We ran HSE06 on NiPt2Te6 (R-3) (remark: doubtful: it includes the strain energy of another functional's geometry) and found that its excess enthalpy over a mechanical mixture of P-3m1 PtTe2 and P-3m1 NiTe2 is 5.866 meV/atom.